DFT results

Compound; Space group; System; Method; Result
monoclinic LaGaAl; #12; -; r2SCAN+D4+SOC; theoretical E_gap 0.00 eV
trigonal BaNiBiO6; #149; on the lattice of BaPtBiO6; TM; "near-Fermi-level density of states (DOS, window half-width ≈ 0.2 eV) 0.878 states/eV per atom; spin polarization P close to the Fermi level -94.32 %; largest atomic spin magnetic moment 0.154 μB"